DFT results

With DFT (PBEsol), we obtain for a Sn_Ga center in ordered In0.75Ga0.25N (space group P3m1) (site fraction 1/4) a calculated HOMO-LUMO energy gap ΔEHL of 0.000 eV.